Simulation summary

Crystal, Symmetry, Theory, Result
Ba₄Ca₈Al₃Pb, No. 8, DFT (r2SCAN), mean distance from Al to its 9 nearest neighbours 3.478 Å; mean distance from Pb to its 9 nearest neighbours 3.508 Å
ordered MnAl₀.₅Ga₀.₅Ge, No. 74, DFT (r2SCAN), mean distance from Al to its 9 nearest neighbours 2.668 Å